Computed values

Task: estimate the LDA result for a 2D form of Bi3SbSe6.
Answer: mean distance to the nearest neighbour 2.822 Å, height between the outermost atoms 6.923 Å, lattice constant a 4.042 Å, lattice constant b 7.012 Å and mean distance from the Se site to its first shell of neighbours 2.907 Å

Q: What does PBE give for In4Sn (C2/m, monoclinic) ((001)-plane biaxial strain: +1.5%, cell clamped out of plane)?
A: The mean distance to the nearest neighbour is 3.317 Å, the shortest distance from In to its first shell of neighbours is 3.316 Å and the longest distance from In to its first shell of neighbours is 3.654 Å.

Task: estimate the PBE result for Mn2STe (R-3m, rhombohedral) (in the Cd2STe lattice).
Answer: mean distance to the nearest neighbour 2.859 Å and mean distance from the Mn site to its 6 nearest neighbours 2.918 Å

Q: What does PBEsol give for In3Al2NSb4 (R3m) (on the lattice of In3Al2NAs4)?
A: The mean distance to the nearest neighbour is 2.403 Å and the mean distance from the Sb site to its 4 nearest neighbours is 2.547 Å.

Task: estimate the r2SCAN result for InAuPdBi (F-43m, cubic) (in the InAuPdSn lattice).
Answer: mean distance to the nearest neighbour 2.965 Å and mean distance from the Bi site to its 8 nearest neighbours 2.965 Å

Task: estimate the r2SCAN result for TaBSi2 (P3m1, trigonal) (in the TaBGe2 lattice).
Answer: mean distance to the nearest neighbour 2.222 Å and mean distance from the Si site to its first shell of neighbours 2.443 Å

Task: estimate the PBEsol result for HfGeSi2O8 (I-4m2, tetragonal) ((001)-plane biaxial strain: -3%, cell clamped out of plane).
Answer: mean distance to the nearest neighbour 1.679 Å, shortest distance from Hf to its first shell of neighbours 1.990 Å and longest distance from Hf to its first shell of neighbours 2.252 Å

Q: What does PBEsol give for HfTi2ZrO8 (Pmm2, orthorhombic) (strained +3.6% in shear between [010] and [001])?
A: The mean distance to the nearest neighbour is 1.979 Å, the shortest distance from Hf to its first shell of neighbours is 2.011 Å and the longest distance from Hf to its first shell of neighbours is 2.139 Å.

Q: What does PBE+D3(BJ) give for CdTeMoO6 (P-42_1m, tetragonal) ((001)-plane biaxial strain: +2.4%, cell clamped out of plane)?
A: The mean distance to the nearest neighbour is 1.882 Å, the shortest distance from Te to its first shell of neighbours is 1.910 Å and the longest distance from Te to its first shell of neighbours is 2.210 Å.

Task: estimate the PBE result for KNaH2S2 (Pm, monoclinic) ((001)-plane biaxial strain: -1.5%, cell clamped out of plane).
Answer: mean distance to the nearest neighbour 1.859 Å, shortest distance from H to its first shell of neighbours 1.355 Å and longest distance from H to its first shell of neighbours 1.356 Å

Q: What does PBEsol give for LaAu2 (P6/mmm) (remark: doubtful)?
A: The mean distance to the nearest neighbour is 2.921 Å and the mean distance from the Au site to its 3 nearest neighbours is 2.744 Å.

Task: estimate the r2SCAN result for VSiC2 (P3m1) (on the lattice of WSiC2).
Answer: mean distance to the nearest neighbour 1.926 Å and mean distance from the V site to its 4 nearest neighbours 1.997 Å